Task: estimate the rVV10 result for monoclinic Ta2MoS5Se (Cm, #8).
Answer: density of states within about 0.2 eV of the Fermi level 0.654 states/eV per atom, shear modulus (Hill average) 30.72 GPa, Young's modulus (Hill average) 77.37 GPa and Poisson's ratio (Hill average) 0.260

Task: estimate the v2-sregTM result for tetragonal Sc4In2O (I4/mmm, #139).
Answer: density of states within about 0.2 eV of the Fermi level 0.544 states/eV per atom

Task: estimate the HSE06 result for a tetragonal Sc5NiAg4(1 1 0) slab (P4/mmm, #123) (4.6 Å slab).
Answer: density of states within about 0.2 eV of the Fermi level 0.762 states/eV per atom

Task: estimate the LDA result for an orthorhombic CrGe2(0 0 1) slab (Pnma, #62) (4.1 Å slab).
Answer: density of states within about 0.2 eV of the Fermi level 0.609 states/eV per atom, spin polarisation near the Fermi level 29.41 % and largest spin moment on one atom 3.329 μB

Q: What does r²SCAN+D3(BJ)+SOC give for a tetragonal Ag4Sn(1 0 1) slab (I4/m, #87) (10.6 Å slab)?
A: The density of states within about 0.2 eV of the Fermi level is 0.275 states/eV per atom.

Q: What does r2SCAN give for a hexagonal Au3Ag2In(11-20) slab (P-6m2, #187) (8.9 Å slab)?
A: The density of states within about 0.2 eV of the Fermi level is 0.322 states/eV per atom.

Task: estimate the r2SCAN result for a hexagonal Ta4AuC2As(11-20) slab (P-6m2, #187) (4.8 Å slab).
Answer: density of states within about 0.2 eV of the Fermi level 0.584 states/eV per atom

Q: What does HISS give for a (0 1 0) slab of orthorhombic GdSi (gadolinium monosilicide) (Pnma, #62) (5.8 Å slab)?
A: The density of states within about 0.2 eV of the Fermi level is 0.359 states/eV per atom, the spin polarisation near the Fermi level is 67.21 % and the largest spin moment on one atom is 7.299 μB.

Task: estimate the r²SCAN+rVV10 result for a rhombohedral CoNi2Al2(0001) slab (R-3m, #166) (9.7 Å slab).
Answer: density of states within about 0.2 eV of the Fermi level 0.677 states/eV per atom, spin polarisation near the Fermi level -2.42 % and largest spin moment on one atom 1.276 μB

Task: estimate the PBEsol result for a cubic CaMgAgGa(1 1 0) slab (F-43m, #216) (4.9 Å slab).
Answer: density of states within about 0.2 eV of the Fermi level 0.504 states/eV per atom

Task: estimate the TASK result for a tetragonal MgLa2Al(1 1 0) slab (P4/mmm, #123) (10.7 Å slab) (remark: doubtful: the cells may differ in a second way, such as a distortion that only some of them made, so their differences needn't come from the stated change).
Answer: density of states within about 0.2 eV of the Fermi level 0.937 states/eV per atom

Q: What does PBEsol give for a monoclinic TaNbN(0 1 0) slab (P21/m, #11) (7.7 Å slab)?
A: The density of states within about 0.2 eV of the Fermi level is 0.628 states/eV per atom.

Task: estimate the HSE06 result for an orthorhombic HfZrCu3(0 1 0) slab (Cmcm, #63) (12.6 Å slab).
Answer: density of states within about 0.2 eV of the Fermi level 0.398 states/eV per atom

Q: What does r2SCAN give for tetragonal Ti3Ru2Cu (P4/mmm, #123)?
A: The density of states within about 0.2 eV of the Fermi level is 0.678 states/eV per atom.

Task: estimate the PBEsol result for a tetragonal Y3ScAg2(1 1 0) slab (P4/mmm, #123) (10.1 Å slab).
Answer: density of states within about 0.2 eV of the Fermi level 1.151 states/eV per atom

Task: estimate the LDA result for tetragonal CrRu5Si4 (P4/mmm, #123) (remark: not the ground state).
Answer: density of states within about 0.2 eV of the Fermi level 0.424 states/eV per atom and largest spin moment on one atom 0.529 μB

Task: estimate the r²SCAN-L result for Ti3Ru (Fm-3m).
Answer: density of states within about 0.2 eV of the Fermi level 0.841 states/eV per atom, mean Fermi velocity 3.698 10⁵ m/s, spin polarisation near the Fermi level -1.75 % and largest spin moment on one atom 1.174 μB

Task: estimate the vdW-DF result for tetragonal CrMnAl2 (P4mm, #99).
Answer: density of states within about 0.2 eV of the Fermi level 0.379 states/eV per atom and mean Fermi velocity 2.863 10⁵ m/s

Q: What does r²SCAN-L give for cubic AgInSn (F-43m, #216)?
A: The density of states within about 0.2 eV of the Fermi level is 0.416 states/eV per atom and the mean Fermi velocity is 11.43 10⁵ m/s.

Q: What does LDA give for the (100) surface of NiS2 (Pnnm) (9.0 Å film)?
A: The density of states within about 0.2 eV of the Fermi level is 0.739 states/eV per atom.

Task: estimate the HSE12s result for a rhombohedral Rh4Cu(10-11) slab (R-3m, #166) (4.6 Å slab).
Answer: density of states within about 0.2 eV of the Fermi level 0.779 states/eV per atom

Task: estimate the HSE06 result for a tetragonal Ag4Zn5Al(1 1 0) slab (P4/mmm, #123) (7.9 Å slab).
Answer: density of states within about 0.2 eV of the Fermi level 0.277 states/eV per atom

Q: What does HSE12 give for a hexagonal FeNi2(10-10) slab (P-62m, #189) (11.7 Å slab) (remark: doubtful: the cells may be in different spin or electronic states, so their differences needn't come from the stated change)?
A: The density of states within about 0.2 eV of the Fermi level is 0.244 states/eV per atom, the spin polarisation near the Fermi level is -5.90 % and the largest spin moment on one atom is 3.403 μB.

Task: estimate the rMS-RPBEl result for an orthorhombic La2Ni2Ga(1 0 0) slab (Cmmm, #65) (7.9 Å slab).
Answer: density of states within about 0.2 eV of the Fermi level 0.755 states/eV per atom

Q: What does SG4 give for a (11-20) surface slab of YPd2Sb (thickness t ≈ 11 Å (ordered-cell indices))?
A: The density of states within about 0.2 eV of the Fermi level is 0.590 states/eV per atom.

Task: estimate the PBEsol result for a rhombohedral Mg4Pt2PdAg(11-20) slab (R-3m, #166) (6.7 Å slab) (remark: doubtful).
Answer: density of states within about 0.2 eV of the Fermi level 0.399 states/eV per atom

Task: estimate the PBEsol result for a tetragonal HfGeS(1 0 0) slab (P4/nmm, #129) (7.2 Å slab) (remark: doubtful).
Answer: density of states within about 0.2 eV of the Fermi level 0.079 states/eV per atom

Task: estimate the LDA result for a tetragonal Sn4PSe3(1 0 0) slab (I4/mmm, #139) (8.7 Å slab).
Answer: density of states within about 0.2 eV of the Fermi level 0.327 states/eV per atom

Q: What does r2SCAN give for the (110) surface of AgCu4Zn5 (P4/mmm) (8.1 Å film) (remark: doubtful)?
A: The density of states within about 0.2 eV of the Fermi level is 0.259 states/eV per atom.

Task: estimate the r2SCAN result for an orthorhombic Pd4Au(0 0 1) slab (Immm, #71) (13.9 Å slab).
Answer: density of states within about 0.2 eV of the Fermi level 1.793 states/eV per atom

Task: estimate the r2SCAN result for an orthorhombic Nb2WMo3(0 1 0) slab (Cmmm, #65) (6.7 Å slab).
Answer: density of states within about 0.2 eV of the Fermi level 1.006 states/eV per atom

Q: What does r2SCAN give for a cubic TiFe2Rh(1 1 0) slab (F-43m, #216) (6.2 Å slab) (remark: doubtful)?
A: The density of states within about 0.2 eV of the Fermi level is 0.611 states/eV per atom, the spin polarisation near the Fermi level is -58.17 % and the largest spin moment on one atom is 3.123 μB.